| compound | symmetry | case | theory | remark | result |
|---|---|---|---|---|---|
| oxygen-vacancy–nitrogen complex near the interface of an amorphous Al2O3 film on amorphous InGaZnO4 | - | 2.4 Å into the amorphous InGaZnO4 from interface 1 | TASK | one site in one model; shallow levels aren't counted; includes a wider rearrangement of the stack; its depth differs with its charge | stable charge state at the VBM of amorphous InGaZnO4 3 e; stable charge q with the Fermi energy at the amorphous InGaZnO4 conduction-band edge -1 e |
| gas-phase ion-pair formation e⁻ + SnHEt2 → SnHEt⁻ + C2H5⁺ + e⁻ | - | - | B2GP-PLYP-D3(BJ)//ωB97X-D3(BJ) | not checked against measurements | thermochemical threshold at 0 K 8.64 eV |
| clean alpha-Al2O3 (0001) | - | ordered monolayer of the thiol C10H5F17S (R-SH → RS* + H*, R = 1H,1H,2H,2H-perfluorodecyl, H* on a surface anion), 3.41 molecules per nm², 2 per cell | optB88-vdW on rev-vdW-DF2 geometries | this kind of calculation missed its lab check; such changes were mostly too negative | surface-dipole contribution to the work function change on coating (vacuum-level step, no band bending) 0.92 eV |
| isolated Si⁰–Se⁰ atom pair | - | lowest electronic state found, positive if the Se end is positive | scalar-relativistic r2SCAN | - | dipole moment μ at an interatomic distance of 1.1 Å 1.37 D; dipole moment μ at an interatomic distance of 1.2 Å 1.13 D; dipole moment μ at an interatomic distance of 1.3 Å 0.93 D; dipole moment μ at an interatomic distance of 1.4 Å 0.75 D; dipole moment μ at an interatomic distance of 1.5 Å 0.55 D; dipole moment μ at an interatomic distance of 1.6 Å 0.31 D |
| amorphous indium gallium zinc oxide with an atomic ratio of In:Ga:Zn = 2:2:1 | - | 28 Ga atoms, defect-free, quenched sample 8 | r²SCAN | not checked against measurements; a learned potential made the glass | initial-state Ga 1s core-level shift (CLS) from the mean binding energy of all Ga sites, averaged over the 25 with 4 O nearest neighbours 0.03 eV |
| zincblende SiGe | - | complex formed by a Si vacancy defect and the H interstitial, an ordered alloy, charge -1, spin 1, about C3v symmetry, nucleus: Si with 4 Ge at 2.40 Å, 6.14 Å from the atom with the most spin, mean of 3 alike | r2SCAN on HSE06 geometries | the isotropic part lacks core polarization | isotropic hyperfine interaction with the ²⁹Si nucleus -4.72 MHz; axial component b of the ²⁹Si hyperfine tensor (A∥ = a + 2b) -0.68 MHz |
| zinc blende GaN with Zn on 4.17% of the cation sites and Hf on 4.17% of the cation sites | - | stress-free, one quasi-random Ga44Zn2Hf2N48 cell | DFT-LDA | not checked against measurements | relative energy with respect to the wurtzite phase 21.3 meV per formula unit |
| MnO in its bulk form | R-3m | etch reaction MnO(s) + 2 Hacac(g) → Mn(acac)2(g) + H2O(g) | r2SCAN+rVV10 | - | overall reaction energy per atom removed 0.42 eV |